Calculated properties

| crystal | system | method | remark | result |
|---|---|---|---|---|
| clean W(110) surface | reaction [C4H9S]* + Ta(NtBu)(NMe2)3 → NMe2* + [C4H9S]Ta(NtBu)(NMe2)2 (Ta(NtBu)(NMe2)3 = (tert-butylimido)tris(dimethylamido)tantalum) at a full inhibitor layer of butanethiol (bound by BuSH → C4H9S* + ½ H2; 6.1 per nm²), 1.48 nm² cell | optB88-vdW//r2SCAN+rVV10 | not checked against measurements; an inhibitor lifts off the surface, over an unknown barrier; from a constrained structure, not a true saddle | ETS relative to the separated reactants 8.44 eV; activation energy from the adsorbed state 9.25 eV |
| bare Ru(0001) | reaction Ru(tmm)(CO)3 → Ru(tmm)(CO)2* + CO* (Ru(tmm)(CO)3 = tricarbonyl(trimethylenemethane)ruthenium) at a full inhibitor layer of p-toluidine (bound by toluidine → C7H8N* + ½ H2; 1.9 per nm²), less one molecule per cell,, 1.57 nm² cell | optB88-vdW//r2SCAN+rVV10 | not checked against measurements; an unconfirmed saddle | ETS relative to the separated reactants -2.73 eV; activation energy from the adsorbed state 0.47 eV; ETS(inhibited) − ETS(uninhibited), each at its best site 0.42 eV |
| bare (100) face of TiN | reaction [C4H7O2]* + MoCl5 → Cl* + [C4H7O2]MoCl4* at a full inhibitor layer of butanoic acid (bound by nPrCOOH → C4H7O2* + ½ H2; 5.6 per nm²), 1.78 nm² cell | r2SCAN+rVV10 | not checked against measurements; from a constrained structure, not a true saddle | ETS relative to the separated reactants 1.69 eV |
| amorphous SiO2 film surface with an areal OH density of 4.1/nm² | reaction Ru(tmm)(CO)3 → Ru(tmm)(CO)2* + CO (Ru(tmm)(CO)3 = tricarbonyl(trimethylenemethane)ruthenium) at a full inhibitor layer of (dimethylamino)dimethyl(octyl)silane (bound by SiMe2(nOct)(NMe2) + H* → SiC10H23* + C2H7N; 2.8 per nm²), less one molecule per cell,, 1.45 nm² cell | r2SCAN+rVV10 | not checked against measurements; an unconfirmed saddle; one patch of a glass that a learned potential made; the reference layer relaxed to a lower form; the slab has a lower form | ETS relative to the separated reactants 1.22 eV; activation energy from the adsorbed state 1.92 eV; ETS(inhibited) − ETS(uninhibited), each at its best site 0.18 eV |
| amorphous HfO2 film surface with an areal OH density of 6.7/nm² | reaction O-H* + HfCp(NMe2)3 → O-Hf(C5H5)(NMe2)2* + HNMe2 (HfCp(NMe2)3 = (cyclopentadienyl)tris(dimethylamido)hafnium) at a full inhibitor layer of trimethoxy(phenyl)silane (bound by SiPh(OMe)3 + H* → SiC8H11O2* + CH4O; 2.5 per nm²), 1.19 nm² cell | HSE06-D3(BJ)//r2SCAN+rVV10 | not checked against measurements; a structure isn't fully relaxed; from a constrained structure, not a true saddle; one patch of a glass that a learned potential made | ETS relative to the separated reactants 5.28 eV; activation energy from the adsorbed state 6.12 eV; ETS(inhibited) − ETS(uninhibited), each at its best site 7.03 eV |
| clean Cu(111) surface | reaction [C4H9S]* + Ru(EtCp)(NC4H4) → EtCp* + [C4H9S]Ru(NC4H4) (Ru(EtCp)(NC4H4) = (ethylcyclopentadienyl)(pyrrolyl)ruthenium) at a full inhibitor layer of butanethiol (bound by BuSH → C4H9S* + ½ H2; 6.1 per nm²), 1.48 nm² cell | r2SCAN+rVV10 | not checked against measurements; a structure isn't fully relaxed; a surface atom is drawn up, over an unknown barrier; an inhibitor lifts off the surface, over an unknown barrier; from a constrained structure, not a true saddle | ETS relative to the separated reactants 4.85 eV; activation energy from the adsorbed state 5.24 eV |